Calculated properties

MACE-MPA-0 (machine-learned potential) run on ScGeS (P4/nmm, no. 129) finished: lowest optical phonon at the zone centre (negative if imaginary) = 72.58 cm⁻¹